Simulation summary

## reaction Ru(cymene)(tmm)* → Ru(CH2C(CH)CH2)(cymene)* + H* on Ru(0001) precovered with 7.5 NH per nm², 1.59 nm² cell, cymene: p-cymene, tmm: trimethylenemethane
rev-vdW-DF2 results
remark: this method missed its lab check on clean surfaces' barriers; the layer has a lower arrangement that the search missed
activation barrier from the adsorbed reactant: 0.86 eV

## the reaction Ir(CH2CHCH2)(CO)3* → Ir(CH2CCH2)(CO)3* + H* on Ir(111) precovered with 5.6 NH per nm², 1.61 nm² cell
optB88-vdW//rev-vdW-DF2 results
remark: the same calculation in rev-vdW-DF2 missed its lab check on clean surfaces' barriers; a bond is so stretched that an adsorbate may be little more than its pieces; a ligand is bound by another atom than usual; the layer rearranges into a higher form than its reference, and a lower one may exist; an adsorbed state may be short-lived; the layer has a lower arrangement that the search missed; the search may have missed a lower arrangement of the layer
activation barrier from the adsorbed reactant: 0.41 eV

## reaction Rh(EtCp)(chd)* → Rh(EtCp)* + chd* on Rh(211), chd: 1,3-cyclohexadiene
RPBE//rev-vdW-DF2 results
remark: an adsorbate's ring lies on the surface, and has nearly left its metal; DFT didn't follow the whole path
activation barrier from the adsorbed reactant: 0.04 eV